{"formula": "ordered Na₁.₂₅Li₀.₇₅O", "sg": "P-43m, No. 215", "xc": "MACE-MPA-0 (machine-learned potential)", "remark": "doubtful: the cell and its end members may not have kept one structure", "energy of mixing from Li2O and Na2O in the Fm-3m structure [meV/atom]": 110.1}
{"formula": "Pd-Au-Ag compound Pd₂Au₃Ag", "sg": "C2/m, No. 12", "xc": "EAM (force field)", "remark": "without LO-TO splitting", "highest zone-center phonon [cm⁻¹]": 167}
{"formula": "ordered Sc₀.₅In₀.₅N", "sg": "P4/mmm, No. 123", "xc": "PBE", "density [g/cm³]": 6.317, "mean distance to the nearest neighbour [Å]": 2.301, "mean distance from Sc to its 6 nearest neighbours [Å]": 2.311, "mean distance from In to its 6 nearest neighbours [Å]": 2.311}
{"formula": "ordered Ba₀.₅Sr₀.₅Zr₀.₅Ti₀.₅O₃", "sg": "Pmmm, No. 47", "xc": "mBJ", "electron effective mass [electron masses]": 0.83}